Calculated properties

We ran r2SCAN+U+rVV10 on Ag$_{2}$FeI$_{4}$ [I$\bar{4}$2m, #121] and found that its mean atomic spin moment of iron including its induced spin density is 4 μ_B.
When BaCoTeO$_{6}$ [C2, #5] is calculated with r2SCAN+U, the mean atomic spin moment of cobalt including its induced spin density is 1 μ_B.
We ran r2SCAN on ZrMnGa [Imma] and found that its mean atomic spin moment of manganese including its induced spin density is 2.5 μ_B.
We ran r2SCAN on CaMnGe [P4/nmm, #129] and found that its mean atomic spin moment of manganese including its induced spin density is 4.43 μ_B.